Simulation summary

Crystal  Space group  Functional  Remark  CBM effective mass [m0]
Zn2Cd3S2Te3  Imm2  DFT (r2SCAN)  -  0.12
PdPtGe₂S₄Se₂  Cm  mTASK  -  0.65
ordered ZnS₀.₂₅Se₀.₅Te₀.₂₅  I4̄2m  DFT-PBEsol  -  0.10
ordered Cd₀.₂₅Zn₀.₇₅S₀.₅Te₀.₅  Pm  LMBJ  -  0.24
sodium zirconium chloride (Na₂ZrCl₆)  R3̄  DFT (r2SCAN)  doubtful  3.43
MgZn₅S₄Te₂  Cm  DFT-PBEsol  -  0.15
AuAlTe2  R-3m  DFT (r2SCAN)  -  0.28
Zn₂Cd₃In₂S₈  F222  DFT (r2SCAN)  -  0.18
RbClF  I4/mmm  BLYP  -  1.79
Pb4SnSe3Te2  R3m  DFT (r2SCAN)  -  0.19
BeZn₃SeTe₂S  Pmm2  DFT-PBEsol  -  0.16
ordered CsPbCl₂.₅Br₀.₅  Amm2  BEEF-vdW  -  0.35
In₂HfBr₆  C2/m  hybrid DFT (HSE06)  doubtful  1.38
SnHfO₃  R3m  DFT (r2SCAN)  -  0.39
MgP₂  I4₁22  DFT (r2SCAN)  -  0.22
CdGaAsS  R3m  BEEF-vdW  doubtful: the gap is so narrow that the bands may be inverted  0.03
ordered AlP₀.₆As₀.₄  Imm2  optB88-vdW  doubtful  0.33
Sr4Br3ClI4  P1  r2SCAN+rVV10  doubtful  0.73
ordered CdSnS₀.₅Se₁.₅  P3m1  LAK  -  0.75
RbAuH₃  I4/mmm  DFT-PBEsol  -  0.29
PbAl₂Si₂O₈  P3̄  MS0  -  0.66
ScTaN₂O  Ima2  optB86b-vdW  -  0.47
lead thiosilicate (Pb₂SiS₄)  P2₁/m  DFT (r2SCAN)  -  0.39
Na2TeBr3Cl3  Cm  hybrid DFT (HSE06)  -  1.13